DFT results

LDA gives cubic Zn-Re-Ga compound Zn4ReGa (space group F-43m, #216) a calculated electronic band gap of 0.00 eV.
PBEsol predicts that monoclinic ordered W0.375Mo0.625 (space group P2/m, #10) has a calculated electronic band gap of 0.00 eV.
mBJ gives ScBi2GaO6 (space group R-3) (on the lattice of ScBi2AlO6) a calculated electronic band gap of 3.45 eV.
vdW-DF gives trigonal IrOS (space group P3m1, #156) a calculated electronic band gap of 0.00 eV.
HSE06 predicts that rhombohedral ordered Mg0.5Zn0.5HfO3 (space group R3, #146) has a calculated electronic band gap of 6.30 eV.
HSEsol predicts that hexagonal InB5N6 (space group P-6m2, #187) has a calculated electronic band gap of 0.00 eV.
HSE06@PBE predicts that wurtzite magnesium telluride (space group P63mc, #186) (under biaxial strain of +2.4% in the (11-20) plane) has a calculated electronic band gap of 2.85 eV. In experiments on unstrained MgTe (β, wurtzite, P63mc), the band gap is 3.49 eV (direct).
PBEsol gives tetragonal lutetium scandium aluminum oxide (Lu2ScAlO6) (space group P4/mmm, #123) (same cell size and shape as La2ScAlO6) a calculated electronic band gap of 2.33 eV.
HSE03 predicts that rhombohedral ordered In0.4Al0.6P0.4As0.6 (space group R3m, #160) has a calculated electronic band gap of 1.51 eV.
rev-vdW-DF2 predicts that cubic tungsten hexachloride (space group Im-3m, #229) has a calculated electronic band gap of 1.79 eV.
PBE0@PBE predicts that monoclinic LaAgSTe (space group P21/c, #14) has a calculated electronic band gap of 2.13 eV.
GLLB-SC gives monoclinic Se3Cl2 (space group P21/c, #14) a calculated electronic band gap of 2.63 eV.
LDA predicts that monoclinic osmium iridium sulfide (OsIrS4) (space group P2/m, #10) has a calculated electronic band gap of 0.00 eV.
HSE06 predicts that a nanosheet of germanium monosulfide (same cell size and shape as GeSe) has a calculated electronic band gap of 2.12 eV.
r²SCAN predicts that trigonal ordered W0.25Mo0.75Se0.5Te1.5 (space group P3m1, #156) (under biaxial strain of +4.5% in the (0001) plane) has a calculated electronic band gap of 0.00 eV.
LDA gives trigonal niobium zirconium nitride (Nb5ZrN6) (space group P-3m1, #164) (same cell size and shape as Hf5ZrN6) a calculated electronic band gap of 0.00 eV.
r2SCAN+rVV10 gives beta-cristobalite silica (space group Fd-3m, #227) (-1.2% axial strain in the [001] direction) a calculated electronic band gap of 5.79 eV. Experimentally, unstrained SiO2 (phase not stated) has a band gap of 9.0 eV (300 K).
B3LYP predicts that orthorhombic NaCaAsO4 (space group Pnma, #62) (under biaxial strain of +3% in the (001) plane) has a calculated electronic band gap of 5.61 eV.
PBE gives orthorhombic Li12Au4SO11 (space group Amm2, #38) a calculated electronic band gap of 1.54 eV.
GW (G₀W₀@PBE) gives fluorite CdF2 (space group Fm-3m) (-1% biaxial strain in the (111) plane) a calculated electronic band gap of 5.34 eV. Experiment gives unstrained CdF2 (Fm-3m) a band gap of 8.0 eV (approximate).
r²SCAN predicts that trigonal Au-Cu-Sn compound Au3Cu5Sn8 (space group P-3m1, #164) has a calculated electronic band gap of 0.00 eV.
r²SCAN gives In4Ga2PSb5 (space group P3m1) a calculated electronic band gap of 0.00 eV.
PBE predicts that NaAuO2 (space group P-3m1) has a calculated electronic band gap of 0.00 eV.
HSE06@PBE predicts that trigonal ordered Ga0.75Al0.25As (space group P3m1, #156) has a calculated electronic band gap of 1.38 eV. Measurements on Ga0.75Al0.25As (alloy, F-43m) find a band gap of 1.81 eV (film, 300 K, direct, reflectivity).